Simulation summary

Crystal, Symmetry, Theory, Result
Ni3AuN, "Pm-3m, no. 221", r²SCAN, unscreened intraband plasma energy 4.17 eV; α_s (opaque sample) 47 %; daylight transmission at 10 nm thickness 39 %; interband ε_2 averaged over 800–2500 nm 30
Zr2RhAu3, "P4mm, no. 99", r²SCAN, unscreened intraband plasma energy 3.27 eV; minimum unscreened plasma energy over polarizations 2.28 eV; energy of the lowest-lying plasmon 12.11 eV; α_s (opaque sample) 51 %; daylight transmission at 10 nm thickness 21 %; energy width ΔE of the hyperbolic window 0.00 eV
InGe2SbTe5, "P3m1, no. 156", r2SCAN+rVV10, unscreened intraband plasma energy 1.62 eV; minimum unscreened plasma energy over polarizations 1.52 eV; energy of the lowest-lying plasmon 15.94 eV; α_s (opaque sample) 43 %; daylight transmission at 10 nm thickness 12 %; energy width ΔE of the hyperbolic window 0.00 eV
Mg4Ag2In3, "P-1, no. 2", r²SCAN, unscreened intraband plasma energy 7.04 eV; minimum unscreened plasma energy over polarizations 6.43 eV; energy of the lowest-lying plasmon 10.95 eV; LSPR quality factor −ε′/ε″ (λ = 633 nm) 0.96; α_s (opaque sample) 17 %; daylight transmission at 10 nm thickness 16 %
Ca2Pd6Sn, "P-3m1, no. 164", r²SCAN, unscreened intraband plasma energy 4.34 eV; minimum unscreened plasma energy over polarizations 3.71 eV; LSPR quality factor −ε′/ε″ (λ = 633 nm) 0.30; α_s (opaque sample) 40 %; daylight transmission at 10 nm thickness 29 %; energy width ΔE of the hyperbolic window 0.00 eV
CaLa6Zn5, "Cmmm, no. 65", r²SCAN, unscreened intraband plasma energy 2.33 eV; minimum unscreened plasma energy over polarizations 2.16 eV; energy of the lowest-lying plasmon 11.46 eV; LSPR quality factor −ε′/ε″ (λ = 633 nm) 0.46; α_s (opaque sample) 36 %; daylight transmission at 10 nm thickness 25 %
CaRh2Ga3, "P6/mmm, no. 191", r²SCAN, unscreened intraband plasma energy 3.86 eV; minimum unscreened plasma energy over polarizations 2.40 eV; energy of the lowest-lying plasmon 14.55 eV; LSPR quality factor −ε′/ε″ (λ = 633 nm) 0.55; α_s (opaque sample) 38 %; daylight transmission at 10 nm thickness 38 %
Sc5Mg2Pd2Ag, "P4/mbm, no. 127", r²SCAN, unscreened intraband plasma energy 2.82 eV; minimum unscreened plasma energy over polarizations 2.33 eV; energy of the lowest-lying plasmon 11.61 eV; LSPR quality factor −ε′/ε″ (λ = 633 nm) 0.27; α_s (opaque sample) 41 %; daylight transmission at 10 nm thickness 32 %